DFT results

Compound, Symmetry, System, Theory, Computed band gap [eV], lab value
bismuth arsenide, "R3, no. 146", spin polarisation off, r2SCAN+rVV10, 0.00, -
Co2 Pb1 Sn1 Ta2 W2, "Pmm2, no. 25", -, r2SCAN, 0.00, -
Fe1 Ni2 Te1, "Amm2, no. 38", -, r2SCAN, 0.00, -
Cs3 F6 O1 P1, "P4/mbm, no. 127", -, HSE06, 2.08, -
Ni1 O14 Re2 Te1 Zn2, "P-31c, no. 163", -, r2SCAN+rVV10, 1.71, -
Al1 Ga2 Nb1, "I-4m2, no. 119", -, r2SCAN+rVV10, 0.00, -
hafnia, "R-3, no. 148", -, HSE06, 6.14, "HfO2 (monoclinic, P21/c): band gap = 5.7 eV"
Ba32 Cu1 F15 O48 Y16, "Cm, no. 8", -, HSE06, 3.58, -
ScNi3Cu2, P213, -, r2SCAN, 0.00, -
As2 Cs1 Gd2 Ru6 Si4, "I4/mmm, no. 139", -, r2SCAN, 0.00, -
Ag1 Ba8 F8 Li3 Na4 Te8, "Pmm2, no. 25", -, r2SCAN+rVV10, 2.83, -
LaZr4Ru3Sn, P4/nmm, -, PBEsol, 0.00, -
Bi3 C2 Tl1 Zr4, "R-3m, no. 166", -, r2SCAN, 0.00, -
La8 N1 Na7 S14, "Cm, no. 8", -, HSE06, 3.13, -
Ag2 Cd1 Ge1 Se1 Te3, "Cm, no. 8", -, HSE06, 0.61, -
F2 H2 O2 Th1, "P4₂/mbc, no. 135", -, r2SCAN, 4.70, -
lambda-lanthanum borate, -, -, HSE06, 6.68, -
GaAl4P5, Cmc21, -, r2SCAN, 2.15, -
La12 O24 Sn2 Sr1 Tc1, "R-3, no. 148", -, HSE06, 2.21, -
HgInAs2, P-4m2, -, r2SCAN+rVV10, 0.00, -
ordered Ba₀.₇₅Sr₀.₂₅HfO₃, "Im-3m, no. 229", spin polarisation off, r2SCAN, 4.20, -
In2 N4 Sn1 Zn1, "Pmn2₁, no. 31", -, HSE06, 1.01, -
AgHgCd2InTeS4, P1, -, r2SCAN+rVV10, 0.82, -
N4 Ni14 Ru1 Zn5, "P4/m, no. 83", -, r2SCAN, 0.00, -
defect chalcopyrite cadmium thiogallate, -, -, DD-r2SCANH with spin-orbit coupling, 3.90, "band gap = 3.44 eV (298 K, direct; nature of gap disputed, absorption)"
ordered Sr₀.₅Ca₀.₅O, "R-3m, no. 166", -, G0W0 with spin-orbit coupling, 5.87, -
titanium diantimonide, "I4/mcm, no. 140", -, r2SCAN, 0.00, -
Ag1 Cu2 P1 Se4, "I-4, no. 82", -, HSE06+D3, 1.27, -
Bi1 O7 Sr4, "P2₁, no. 4", -, HSE06, 2.41, -
Be2 C2 Si1, "P4₂/nmc, no. 137", -, HSE06, 1.68, -
Ca2 O8 Zr3, "C2/m, no. 12", -, HSE06, 5.40, -
Ga4Al2O9, C2/m, -, HSE06, 4.62, -